When Au₃GeSb (space group P1̄) is calculated with LDA, the computed band gap is 0.00 eV.
When a neutral aluminum-on-zinc antisite (Al_Zn) in Al₇Y₃Zn₂ (space group R3̄m) (48-atom cell, from the pure elements) is calculated with PET-OMAD-S (machine-learned potential), the E_f is 0.38 eV.
When the neutral lithium vacancy (V_Li) in lithium hydrogen selenide (LiHSe) (space group Cc) (72-atom cell) is calculated with PBEsol (remark: doubtful: the moment doesn't fit the electron count, so bands are partly filled on this k-mesh), the net spin magnetisation per cell is 0.507 μ_B and the highest spin magnetic moment among all atomic sites is 0.028 μ_B.
We ran LDA on Ru substituting for Rh in Nb2Mn3Rh (space group P63/mmc) (1 in 6) (remark: doubtful: it includes the strain energy of another functional's geometry) and found that its substitution energy is 0.36 eV.
We ran TPSSh on the neutral aluminum vacancy (V_Al) in Al₂InN₆Sc₃ (space group P3̄m1) (48-atom cell) (remark: doubtful: the moment doesn't fit the electron count, so bands are partly filled on this k-mesh) and found that its computed largest eigenvalue gap in the neighborhood of the Fermi level is 1.505 eV, its computed electronic gap between occupied and empty levels is 0.000 eV, its net spin magnetisation per cell is 2.333 μ_B and its highest spin magnetic moment among all atomic sites is 0.276 μ_B.
When a (100)-oriented surface of potassium monophosphide (KP) (space group P2₁2₁2₁) (9.0 Å film) is calculated with r2SCAN, the ionization potential (IP) is 2.54 eV.
We ran HSE06@PBE on a (101̄1)-oriented surface of CaP₂Zn₂ (space group P3̄m1) (9.2 Å film) and found that its CBM depth below vacuum is 3.53 eV.
When AsCs₂Ga₂OP (space group Cm) is calculated with SevenNet-l3i5 (machine-learned potential), the formation energy is -0.79 eV atom⁻¹.
When a (100)-oriented film of Ag₈Au₃ (about 9 Å thick ({510} on the underlying cubic axes)) is calculated with r2SCAN, the E_vac − E_F is 4.23 eV.
We ran revTPSS on a (112̄0)-oriented surface of Al₃In₂P₅ (space group R3m) (6.0 Å film) (remark: doubtful: it includes the strain energy of another functional's geometry) and found that its surface energy per unit area is 0.78 J m-2.
When Zr2Ge (space group I4/mmm) is calculated with HSE06, the computed band gap is 0.00 eV.
We ran vdW-DF-C09 on a rhodium-for-tin substitution (Rh_Sn) in tin disulfide (SnS₂) (space group I4₁/amd) (1 in 8) and found that its substitution energy is 0.07 eV.
When barium thiosilicate (Ba₂SiS₄) (space group P2₁/m) is calculated with PBE0, the computed largest eigenvalue gap in the neighborhood of the Fermi level is 4.860 eV and the computed electronic gap between occupied and empty levels is 4.860 eV.
When hexagonal C40 titanium disilicide is calculated with HSE03, the computed band gap is 0.00 eV. Measurements on TiSi2 (ε) find a band gap of 0 eV (metallic, no gap).
We ran PBEsol on the neutral cobalt vacancy (V_Co) (next to 5 Co, 2 Ni and 6 Ti) in Co₆NiTi₅ (space group C2/m) (24-atom cell, from the pure elements) and found that its E_f is 0.84 eV.
We ran HSE06 on a (010)-oriented surface of Au₄Ba₃ (space group Immm) (11.7 Å film) and found that its density of states N(E) averaged over approximately E_F ± 0.2 eV is 0.436 states/eV per atom.
When a (100)-oriented surface of AgAlZr (space group Cmcm) (9.3 Å film) is calculated with PBEsol, the surface energy per unit area is 1.70 J m-2.
We ran r2SCAN on a (100)-oriented surface of AgCa₂Cu₂ (space group C2/c) (14.2 Å film) and found that its E_vac − E_F is 2.71 eV.
When a (100)-oriented film of BaSe₄TiZn (about 12 Å thick (on the ordered crystal's own axes), with Te for the outermost Se) is calculated with HISS, the ionization potential (IP) is 6.43 eV.
When the neutral hydrogen interstitial (Hᵢ) in Mg₁₄ScY (space group P4/mmm) (64-atom cell) is calculated with HISS, the density of states N(E) averaged over approximately E_F ± 0.4 eV is 0.406 states/eV per atom.
When a (110)-oriented surface of Cr₃Si₄ (space group I4/mmm) (8.5 Å film) is calculated with r2SCAN+rVV10, the E_vac − E_F is 4.52 eV.
We ran PBEsol on Ba₄Ca₂Sr (space group R3̄m) and found that its density of states N(E) averaged over approximately E_F ± 0.4 eV is 1.365 states/eV per atom, its arithmetic mean of the Voigt and Reuss shear moduli is 6.94 GPa, its VRH-averaged elastic modulus E is 17.34 GPa, its elastic stiffness c11 is 24.80 GPa, its elastic stiffness c12 is 6.23 GPa and its elastic stiffness c13 is 3.07 GPa.
When YCu2O4 (space group I41/a) is calculated with SevenNet-l3i5 (machine-learned potential), the formation energy is -1.66 eV atom⁻¹.
When a (100)-oriented surface of Au₄CaCd₂ (space group I4/mmm) (7.1 Å film) is calculated with HSE12 (remark: doubtful), the E_vac − E_F is 4.24 eV.
When the neutral oxygen vacancy (V_O) (3-fold site) in MgO₈Ti₄ (space group I4̄m2) (26-atom cell, from the pure elements) is calculated with vdW-DF2 (remark: doubtful: it includes the strain energy of another functional's geometry), the E_f is 5.95 eV.
When an arsenic-for-germanium substitution (As_Ge) in GeSi₇ (space group P2/c) (1 in 4) is calculated with MACE-MPA-0 (machine-learned potential), the substitution energy is 0.18 eV.
When a (112̄0)-oriented surface of HgMg₂Te₄Zn (space group P3m1) (9.0 Å film) is calculated with PBEsol, the surface energy per unit area is 0.24 J m-2.
We ran HSE06 on indium tantalate (InTaO₄) (space group C2/m) and found that its formation energy is -2.42 eV atom⁻¹.
When a 2D sheet of PtTaTe₅ (space group Cmcm) (1 layer) is calculated with r2SCAN+D3(BJ), the mean NN distance is 2.725 Å, the thickness excluding van der Waals radii is 4.444 Å, the cell parameter a is 3.762 Å and the length of lattice vector b is 15.46 Å.
We ran r2SCAN+D3(BJ) on a (010)-oriented surface of CuV₃ (space group Cmmm) (9.7 Å film) and found that its density of states N(E) averaged over approximately E_F ± 0.2 eV is 0.977 states/eV per atom.
When SSe₇Sn₄ (space group Cm) is calculated with rVV10, the formation energy is -0.32 eV atom⁻¹.
When Ge₂NbSi₄W₂ (space group I4mm) is calculated with r2SCAN, the density of states N(E) averaged over approximately E_F ± 0.2 eV is 0.216 states/eV per atom.